DFT results

gas-phase dissociation GaCl(OiPr) → GaCl + OiPr / PBE0-D3(BJ)//ωB97X-D3(BJ) (remark: not checked against measurements) / 0 K bond dissociation energy: 1.50 eV
the gas-phase dissociation Ti(NH2)2(NMe2)2 → Ti(NH2)2(NMe2) + NMe2 / r²SCAN-D4//ωB97X-D3(BJ) (remark: not checked against measurements) / 0 K bond dissociation energy: 3.21 eV
the gas-phase dissociation BMe(NEt2) → B(NEt2) + CH3 / CCSD(T)//ωB97X-D3(BJ) (remark: not checked against measurements) / 0 K bond dissociation energy: 2.81 eV
gas-phase dissociation Zn(CH2Ph)Cl → ZnCl + CH2Ph / PBE0-D3(BJ)//ωB97X-D3(BJ) (remark: not checked against measurements) / 0 K bond dissociation energy: 2.51 eV
gas-phase dissociation SiCl2(SMe2) → SiCl2 + Me2S / ωB97M-V//ωB97X-D3(BJ) (remark: not checked against measurements) / 0 K bond dissociation energy: 0.71 eV
gas-phase dissociation BMe2(PH3) → BMe(PH3) + CH3 / r²SCAN-D4//ωB97X-D3(BJ) (remark: not checked against measurements; a ground state's spin is unsure) / 0 K bond dissociation energy: 3.60 eV
reaction MoF2Cl4(g) → MoF2Cl3(g) + Cl(g) / ωB97M-V//ωB97X-D3(BJ) (remark: not checked against measurements; far from the other functionals) / 0 K bond dissociation energy: 1.15 eV
the gas-phase dissociation HfF(NMe2)2 → HfF(NMe2) + NMe2 / PBE0-D3(BJ)//ωB97X-D3(BJ) (remark: not checked against measurements) / 0 K bond dissociation energy: 3.87 eV
gas-phase dissociation ZrCl2(NMe2) → ZrCl2 + NMe2 / CCSD(T)//ωB97X-D3(BJ) (remark: not checked against measurements) / 0 K bond dissociation energy: 4.27 eV
gas-phase dissociation SiH3(SiMe3) → SiH2(SiMe3) + H / B2GP-PLYP-D3(BJ)//ωB97X-D3(BJ) (remark: not checked against measurements) / 0 K bond dissociation energy: 3.66 eV
reaction RuF6(g) → RuF5(g) + F(g) / B2GP-PLYP-D3(BJ)//ωB97X-D3(BJ) (remark: not checked against measurements) / 0 K bond dissociation energy: 1.95 eV
gas-phase dissociation Si(CH2SiMe3)Cl3 → Si(CH2SiMe3)Cl2 + Cl / B2GP-PLYP-D3(BJ)//ωB97X-D3(BJ) (remark: not checked against measurements) / 0 K bond dissociation energy: 4.71 eV
gas-phase dissociation TaF4(OSiMe3) → TaF3(OSiMe3) + F / r²SCAN-D4//ωB97X-D3(BJ) (remark: not checked against measurements) / 0 K bond dissociation energy: 6.20 eV
gas-phase dissociation TaCl4(OiPr) → TaCl3(OiPr) + Cl / ωB97M-V//ωB97X-D3(BJ) (remark: not checked against measurements) / 0 K bond dissociation energy: 3.85 eV
the gas-phase dissociation CH2FCH=CH2 → allyl + F, parent molecule: 3-fluoropropene, allyl: allyl radical / r²SCAN-D4//ωB97X-D3(BJ) (remark: not checked against measurements) / 0 K bond dissociation energy: 3.92 eV
reaction AuCl(C2H4)(g) → Au(C2H4)(g) + Cl(g) / PBE0-D3(BJ)//ωB97X-D3(BJ) (remark: not checked against measurements) / 0 K bond dissociation energy: 4.52 eV
Al2Cl6(g) dissociating to AlCl3(g) + AlCl3(g) / PBE0-D3(BJ)//ωB97X-D3(BJ) (remark: not checked against measurements) / 0 K bond dissociation energy: 1.40 eV
gas-phase dissociation SnMe3(NH2) → SnMe2(NH2) + CH3 / r²SCAN-D4//ωB97X-D3(BJ) (remark: not checked against measurements) / 0 K bond dissociation energy: 2.53 eV
the gas-phase dissociation Mo(CO)6 → Mo(CO)5 + CO / ωB97M-V//ωB97X-D3(BJ) (remark: not checked against measurements) / 0 K bond dissociation energy: 1.57 eV
reaction CHClBrI(g) → CHClI(g) + Br(g) / CCSD(T)//ωB97X-D3(BJ) (remark: not checked against measurements) / 0 K bond dissociation energy: 2.48 eV
the gas-phase dissociation TaF5(AsH3) → TaF4(AsH3) + F / r²SCAN-D4//ωB97X-D3(BJ) (remark: not checked against measurements) / 0 K bond dissociation energy: 6.26 eV
gas-phase dissociation PH2(NHMe) → PH(NHMe) + H / PBE0-D3(BJ)//ωB97X-D3(BJ) (remark: not checked against measurements) / 0 K bond dissociation energy: 3.05 eV
gas-phase dissociation SiMe2(OSiMe3) → SiMe(OSiMe3) + CH3 / CCSD(T)//ωB97X-D3(BJ) (remark: not checked against measurements) / 0 K bond dissociation energy: 2.27 eV
gas-phase dissociation AlCl2(OMe) → AlCl2 + OCH3 / PBE0-D3(BJ)//ωB97X-D3(BJ) (remark: not checked against measurements) / 0 K bond dissociation energy: 4.53 eV